First-principles data

1. copper (Fm-3m), molybdenum as a solute on the (100) face, (9 -1 1) vicinal slab, no reconstruction, steps ∥ [011], terraces 11.4 Å across, 1 step-bound Mo adatom/7.6 Å of step: r2SCAN+rVV10 on rescaled PBEsol geometries (remark: relaxed with another moment than this method's) Mo magnetic moment 3.2 μB